Computed values

Calculations on an O atom (bonded to 1 In, 1 Ga and 1 Zn; 3.01 Å from the defect) at an O vacancy holding one H (charge -1; as H on metal; the missing O was bonded to 2 In and 1 Ga; nearest metals In at 1.9 Å, In at 2.5 Å, Ga at 3.1 Å, Ga at 3.7 Å and Ga at 3.8 Å) in a-InGaZnO4 with r2SCAN meta-GGA (remark: not checked against measurements; a learned potential made the glass; it may ionize in a larger cell; metals trap two of the electrons, and in HSE06 such forms are almost never as stable as charge +1; without the cell's charged background, about 0.2 eV higher per unit of positive charge; with the core hole its sign may differ) yield an initial-state O 1s core-level binding energy shift relative to the O average in the defect-free film of -0.46 eV and an O 1s binding energy shift without final-state effects, relative to the same atom in the absence of the defect of 0.08 eV.

Calculations on the gas-phase ion-pair dissociation e⁻ + SiHI2 → SiHI⁺ + I⁻ + e⁻ with CCSD(T)//ωB97X-D3(BJ) (remark: not checked against measurements) yield a thermochemical threshold Eth(0 K) of 7.64 eV.

Calculations on gaseous AlMe2(NMe2)⁺ (doublet, cation of: (dimethylamido)dimethylaluminium) with ωB97X-D3(BJ) yield an Al–C distance (center to ligand) of 1.920 angstrom, a R_Al–N of 1.968 angstrom, an angle C-Al-C of 139 deg and an angle between the Al–C and Al–N bonds of 111 deg.

Calculations on a tantalum interstitial defect in indium(III) nitride with HSE06 + a hydrogenic model with r²SCAN's band mass (remark: an unsure finite-size correction; a lower state may be missing; spin-orbit coupling matters here, and is left out; less sure for a partly filled d or f shell; this method missed its lab check) yield a (+4/+3) level relative to the valence band maximum of 0.59 eV, a (+4/+3) level's depth below the conduction band minimum of 0.09 eV, a (+3/+2) level relative to the valence band maximum of 0.63 eV, a (+3/+2) level's depth below the conduction band minimum of 0.05 eV, a (+2/+1) level relative to the valence band maximum of 0.66 eV and a (+2/+1) level's depth below the conduction band minimum of 0.02 eV.

With HSE06 + transition-state theory with a kT/h prefactor, we obtain for a Si dangling bond (backed by three Si, a centre of the Pb family) near the interface of SiO2/Si(001) (model 2) (1.1 Å into the Si from interface 1, total charge 0, reaction: Si-H → H in one of that atom's back bonds) (remark: one path at one site in one model; this method missed its lab check) a log10 of the zero-point-energy-corrected forward reaction frequency in Hz (s⁻¹) at 125 °C of -8.1, a log10 of the zero-point-energy-corrected forward reaction frequency in Hz (s⁻¹) at 400 °C of 0.7, a log10(k_reverse [s⁻¹]) at 125 °C, incl. ZPE of 10.2 and a log10(k_reverse [s⁻¹]) at 400 °C, incl. ZPE of 11.6.

With PBE0-D3(BJ) on r²SCAN+rVV10 geometries, we obtain for the reaction Si-C + H2O → Si-OH + H-C of one molecule with one Si-C bond in amorphous Si42C10O64 cell representing H-free SiOC with 9 at.% C (at one 1.98 Å bond picked for a low product, with the attacked Si bonded to 3 O and 1 C, and the leaving C to 4 Si at angles of 108°, 108° and 120° to the bond) (remark: barely checked against measurements; the glass is a bond-switching model; probably about 0.2 eV too low, to judge by coupled cluster on molecules; the highest of 3 saddles; a higher saddle may lie on the way) a reaction barrier measured from the free molecule and the empty glass of 0.55 eV.

With PBE0-D3(BJ)//ωB97X-D3(BJ), we obtain for gaseous AuMe3(PMe3) (name: trimethyl(trimethylphosphine)gold) (remark: not checked against measurements) an ionization energy without geometry relaxation of 7.82 eV and an adiabatic ionisation energy of 7.32 eV.

With HSE06-D3(BJ)//r²SCAN+rVV10, we obtain for the reaction Cl* + SiH4 → H* + SiH3Cl on Cl/Si0.5Ge0.5(100)-(2×1) (two Cl per dimer, one on each atom) (1.22 nm² cell) (remark: r2SCAN+rVV10 missed its lab check on barriers; one random arrangement of the alloy) an activation barrier from the adsorbed state of 1.28 eV and an ETS − E(separated reactants) of 1.10 eV.